Computed values

Calculations on Mg2La4TlGaN2 (space group #139) with HSE yield a volume of 23.3 Å³/atom.